Q: What does r2SCAN meta-GGA give for Ba$_{2}$IrPdGe in P4/nmm?
A: The 450 nm reflectance is 34 %, the 550 nm reflectance is 40 %, the 633 nm reflectance is 42 % and the 650 nm reflectance is 42 %.

Q: What does r2SCAN meta-GGA give for Pd$_{8}$ZnAl$_{2}$ in Immm?
A: The 450 nm reflectance is 58 %, the 550 nm reflectance is 60 %, the 633 nm reflectance is 60 % and the 650 nm reflectance is 61 %.

Q: What does r2SCAN meta-GGA give for HfZr3Cu2 in P4mm?
A: The 450 nm reflectance is 63 %, the 550 nm reflectance is 55 %, the 633 nm reflectance is 55 % and the 650 nm reflectance is 55 %.

Q: What does r2SCAN meta-GGA give for La5Pd2Ga in I4/mcm?
A: The 450 nm reflectance is 52 %, the 550 nm reflectance is 62 %, the 633 nm reflectance is 63 % and the 650 nm reflectance is 63 %.

Q: What does r2SCAN meta-GGA give for VPd2 in Immm?
A: The 450 nm reflectance is 62 %, the 550 nm reflectance is 62 %, the 633 nm reflectance is 60 % and the 650 nm reflectance is 60 %.

Task: estimate the r2SCAN meta-GGA result for CaAl$_{2}$ in Imma.
Answer: 450 nm reflectance 63 %, 550 nm reflectance 62 %, 633 nm reflectance 57 % and 650 nm reflectance 57 %

Task: estimate the r2SCAN meta-GGA result for BaRhPdSn$_{2}$ in I$\bar{4}$m2.
Answer: 450 nm reflectance 41 %, 550 nm reflectance 42 %, 633 nm reflectance 40 % and 650 nm reflectance 43 %

Q: What does r2SCAN meta-GGA give for LaMoRuP$_{2}$ in I$\bar{4}$m2?
A: The 450 nm reflectance is 48 %, the 550 nm reflectance is 46 %, the 633 nm reflectance is 46 % and the 650 nm reflectance is 46 %.